First-principles data

Crystal & Space group & Case & Functional & Remark & ΔH$_{f}$ [eV per atom] & expt. \\
\hline
tetragonal Cs$_{2}$GeF$_{2}$Cl$_{4}$ & #139 & - & rMS-RPBEl & doubtful: it includes the strain energy of another functional's geometry & -1.77 & - \\
orthorhombic EuS$_{2}$ & #71 & - & PET-OMat-S (machine-learned potential) & - & -1.40 & - \\
hexagonal Cu$_{3}$YMg$_{3}$ & #176 & - & PET-MAD-S 1.6 (machine-learned potential) & - & -0.12 & - \\
Zn3GaAlN4 & Cc & - & LDA & doubtful: it includes the strain energy of another functional's geometry & -0.49 & - \\
Hf2TaSe6 & C2/m & sheet, 1 layer & rVV10 & - & -0.96 & - \\
Pb3Sn2Se2Te3 & R3m & - & HSE06 & - & -0.44 & - \\
monoclinic Zn$_{4}$La$_{4}$SiGe$_{3}$ & #5 & - & r2SCAN & - & -0.73 & - \\
monoclinic VW$_{3}$Se$_{5}$Te$_{3}$ & #6 & - & rev-vdW-DF2 & - & -0.39 & - \\
TiSi2-type Al$_{2}$Ru & - & - & TM & - & -0.70 & - \\
hexagonal Nb$_{4}$BC$_{7}$ & #187 & - & HSE06 & - & 0.51 & - \\
keatite (SiO2) & P43212 & - & LDA & doubtful: it includes the strain energy of another functional's geometry & -3.13 & SiO2 (alpha, P3121): formation enthalpy = -910.94 kJ/mol (298 K) \\
orthorhombic SnAg$_{2}$SSe$_{2}$ & #36 & - & r2SCAN & - & -0.30 & - \\
orthorhombic Au$_{2}$Pt$_{2}$Mg$_{7}$ & #44 & - & r2SCAN & - & -0.64 & - \\
monoclinic RhCs$_{4}$O$_{4}$ & #12 & - & HSE06 & - & -1.09 & - \\
orthorhombic Ag$_{4}$CuNi$_{6}$Ir & #44 & - & PBEsol & - & 0.25 & - \\
VNi6Si & P4/mmm & - & HSE06 & - & -0.24 & - \\